Computed values

Compound, Space group, Case, observed, Method, Result
CuO2P2Y2Zn, P-4m2, -, -, HSE06, elastic stiffness coefficient c33 114.2 GPa; elastic stiffness coefficient c44 28.44 GPa; Poisson's ratio (Hill) 0.293; longitudinal wave velocity of the polycrystalline aggregate 5.286 km/s; S-wave velocity of the polycrystalline material 2.860 km/s; θ_D^el 377.5 K
AgScTa, P4/nmm, -, -, TM, formation energy per atom -0.06 eV atom⁻¹
TiP2O6F2, P-3m1, -0.75% biaxial strain in the (0001) plane, -, HSE06+D3, calculated lowest direct bandgap 4.185 eV; strain energy per atom 1.398 meV/atom; average of the two in-plane principal stresses (tension taken as positive) -1.984 GPa
CsCl-type MnZn, -, -, "Mn0.50Zn0.50 (alloy, β1, CsCl type, Pm-3m): ordered moment 3.4 μB (for Mn, canted, total Mn moment, neutron diffraction)", PBEsol, density of states within about 0.2 eV of the Fermi energy 0.563 states/eV per atom; average Fermi velocity 2.927 10⁵ m/s; degree of spin polarisation around E_F -50.23 %; largest atomic spin magnetic moment 2.790 μB